Simulation summary

r2SCAN meta-GGA run on matlockite-type lead fluorobromide finished: density = 7.52 g/cm³, energy above competing phases = -34 meV/atom, cohesive energy = 3.54 eV/atom
DFT (PBEsol) run on Mo3WBi12Te2O36 in No. 1 finished: density = 8.70 g/cm³
r²SCANh run on Pt2NiO6 in No. 15 finished: calculated least direct gap = 2.10 eV, calculated band gap with spin-orbit coupling = 2.03 eV, density = 8.14 g/cm³, energy above competing phases = 116 meV/atom
r²SCAN+U+rVV10 run on V2TiO7 in No. 148 finished: net magnetic moment = 0.0 μB per atom